DFT results

crystal; symmetry; theory; result
monoclinic Ca2Cu2Si; C2/c, no. 15; DFT (r2SCAN); calculated energy gap 0.00 eV
orthorhombic MgCd2Se3; Imm2, no. 44; hybrid DFT (HSE06); "calculated minimum direct energy gap 2.11 eV; mass density 4.80 g/cm3; formation energy with respect to competing phases 3 meV per atom"
spinel MgSc2Se4; Fd-3m; DFT (r2SCAN); "mass density 4.09 g/cm3; formation energy with respect to competing phases -6 meV per atom; cohesive energy of the solid 4.67 eV/atom"
trigonal CaFe2O6; P-31m, no. 162; DFT (r2SCAN); bulk elastic modulus 123 GPa